{"formula": "hexagonal TiAlB4 (titanium aluminum boride)", "sg": "P6/mmm, No. 191", "case": "SL with (m, n) = (2, 2)", "xc": "PBEsol+DMFT", "largest lasting moment of a d shell in the paramagnet [μB]": 0.008, "largest instantaneous moment of a d shell [μB]": 1.556, "mass enhancement of the quasiparticles": 1.061}
{"formula": "A15 V3Ir", "xc": "PBEsol+DMFT", "largest lasting moment of a d shell in the paramagnet [μB]": 0.118, "largest instantaneous moment of a d shell [μB]": 1.844, "mass enhancement of the quasiparticles": 1.220}
{"formula": "hexagonal Co-Cu-Pd compound Co10CuPd", "sg": "P-6m2, No. 187", "case": "SL with (m, n) = (2, 2)", "xc": "PBEsol+DMFT", "largest lasting moment of a d shell in the paramagnet [μB]": 0.946, "largest instantaneous moment of a d shell [μB]": 1.665, "mass enhancement of the quasiparticles": 2.149}
{"formula": "orthorhombic LiBaCaCuO4", "sg": "Pmm2, No. 25", "case": "SL with (m, n) = (2, 2)", "xc": "PBEsol+DMFT", "largest lasting moment of a d shell in the paramagnet [μB]": 0.016, "largest instantaneous moment of a d shell [μB]": 0.808}
{"formula": "orthorhombic Co2C (cobalt carbide)", "sg": "Pnnm, No. 58", "xc": "PBEsol+DMFT", "largest lasting moment of a d shell in the paramagnet [μB]": 0.195, "largest instantaneous moment of a d shell [μB]": 1.446, "mass enhancement of the quasiparticles": 1.489}
{"formula": "tetragonal Fe2Pt2NiAuCu2", "sg": "P-4m2, No. 115", "case": "SL with (m, n) = (1, 1)", "xc": "PBEsol+DMFT", "largest lasting moment of a d shell in the paramagnet [μB]": 2.756, "largest instantaneous moment of a d shell [μB]": 2.904}
{"formula": "tetragonal IrCoGe (iridium cobalt germanide)", "sg": "P4/nmm, No. 129", "xc": "PBEsol+DMFT", "largest lasting moment of a d shell in the paramagnet [μB]": 0.520, "largest instantaneous moment of a d shell [μB]": 1.496, "mass enhancement of the quasiparticles": 1.545}
{"formula": "tetragonal Fe2PtPdGe2 (iron platinum palladium germanide)", "sg": "P4mm, No. 99", "xc": "PBEsol+DMFT", "largest lasting moment of a d shell in the paramagnet [μB]": 1.674, "largest instantaneous moment of a d shell [μB]": 2.226, "mass enhancement of the quasiparticles": 3.798}
{"formula": "orthorhombic TaNbN2 (tantalum niobium nitride)", "sg": "Pbcm, No. 57", "case": "SL with (m, n) = (2, 2)", "xc": "PBEsol+DMFT", "largest lasting moment of a d shell in the paramagnet [μB]": 0.051, "largest instantaneous moment of a d shell [μB]": 1.567, "mass enhancement of the quasiparticles": 1.038}
{"formula": "Hf2Ru", "sg": "P4/mmm", "xc": "PBEsol+DMFT", "largest lasting moment of a d shell in the paramagnet [μB]": 0.000, "largest instantaneous moment of a d shell [μB]": 1.459, "mass enhancement of the quasiparticles": 1.024}
{"formula": "tetragonal TaNb2Ge2 (tantalum niobium germanide)", "sg": "P4/mbm, No. 127", "xc": "PBEsol+DMFT", "largest lasting moment of a d shell in the paramagnet [μB]": 0.061, "largest instantaneous moment of a d shell [μB]": 1.717, "mass enhancement of the quasiparticles": 1.052}
{"formula": "NiO2", "case": "sheet, two layers, parallel, O over a deeper O", "xc": "PBEsol+DMFT", "largest lasting moment of a d shell in the paramagnet [μB]": 0.000, "largest instantaneous moment of a d shell [μB]": 1.190}
{"formula": "hexagonal Fe-Pt-Ni compound Fe4PtNi", "sg": "P6/mmm, No. 191", "xc": "PBEsol+DMFT", "largest lasting moment of a d shell in the paramagnet [μB]": 1.734, "largest instantaneous moment of a d shell [μB]": 2.337}
{"formula": "PdPtGe", "sg": "P63mc", "xc": "PBEsol+DMFT", "largest lasting moment of a d shell in the paramagnet [μB]": 0.019, "largest instantaneous moment of a d shell [μB]": 0.740, "mass enhancement of the quasiparticles": 1.015}
{"formula": "rhombohedral NbSe2 (niobium selenide)", "sg": "R-3m, No. 166", "xc": "PBEsol+DMFT", "largest lasting moment of a d shell in the paramagnet [μB]": 0.170, "largest instantaneous moment of a d shell [μB]": 1.707, "mass enhancement of the quasiparticles": 1.128}
{"formula": "CoNiSn", "sg": "Cmcm", "xc": "PBEsol+DMFT", "largest lasting moment of a d shell in the paramagnet [μB]": 0.613, "largest instantaneous moment of a d shell [μB]": 1.502, "mass enhancement of the quasiparticles": 2.058}
{"formula": "orthorhombic NiGe2 (nickel germanide)", "sg": "Pnnm, No. 58", "xc": "PBEsol+DMFT", "largest lasting moment of a d shell in the paramagnet [μB]": 0.038, "largest instantaneous moment of a d shell [μB]": 0.995, "mass enhancement of the quasiparticles": 1.095}
{"formula": "monoclinic CuPtCo2O4 (copper platinum cobalt oxide)", "sg": "P2/c, No. 13", "case": "SL with (m, n) = (2, 2)", "xc": "PBEsol+DMFT", "largest lasting moment of a d shell in the paramagnet [μB]": 0.006, "largest instantaneous moment of a d shell [μB]": 1.045, "mass enhancement of the quasiparticles": 1.030}
{"formula": "body-centered cubic Mo", "xc": "PBEsol+DMFT", "largest lasting moment of a d shell in the paramagnet [μB]": 0.061, "largest instantaneous moment of a d shell [μB]": 1.750, "mass enhancement of the quasiparticles": 1.101}
{"formula": "tetragonal ZrNi2Si2 (zirconium nickel silicide)", "sg": "I4/mmm, No. 139", "xc": "PBEsol+DMFT", "largest lasting moment of a d shell in the paramagnet [μB]": 0.061, "largest instantaneous moment of a d shell [μB]": 0.966, "mass enhancement of the quasiparticles": 1.144}
{"formula": "tetragonal Cr-Ru-Zn compound CrRu2Zn2", "sg": "I4/mmm, No. 139", "xc": "PBEsol+DMFT", "largest lasting moment of a d shell in the paramagnet [μB]": 0.546, "largest instantaneous moment of a d shell [μB]": 2.053, "mass enhancement of the quasiparticles": 1.375}
{"formula": "monoclinic Hf2ZrTiN2 (hafnium zirconium titanium nitride)", "sg": "Pm, No. 6", "case": "SL with (m, n) = (1, 1)", "xc": "PBEsol+DMFT", "largest lasting moment of a d shell in the paramagnet [μB]": 0.110, "largest instantaneous moment of a d shell [μB]": 1.468, "mass enhancement of the quasiparticles": 1.049}
{"formula": "Hf3Zr3MnInBi", "sg": "P-6", "case": "1 + 1 superlattice", "xc": "PBEsol+DMFT", "largest lasting moment of a d shell in the paramagnet [μB]": 0.427, "largest instantaneous moment of a d shell [μB]": 2.066, "mass enhancement of the quasiparticles": 1.090}
{"formula": "tetragonal Cd-Hf-Al-Pd compound Cd2HfAlPd4", "sg": "P4/mmm, No. 123", "case": "SL with (m, n) = (1, 1)", "xc": "PBEsol+DMFT", "largest lasting moment of a d shell in the paramagnet [μB]": 0.000, "largest instantaneous moment of a d shell [μB]": 0.669, "mass enhancement of the quasiparticles": 1.007}